crystal, system, functional, remark, infrared intensity per cell for polarization perpendicular to the surface [km/mol]
otherwise H-covered Si(001)-2×1, "band of the scissor of SiH2 bonded to Cl and Sn (one mode per cell) at the reacting site after the step SiH2Cl2(g) → SiH2Cl* + Cl* (at the two atoms of one dimer (bare Si and bare Sn)), 2.4 nm² cell", r2SCAN+rVV10, "not checked against measurements; this method's intensities are noisy on Si and Ge, and weak ones by twofold or more; the product may have lower forms", 23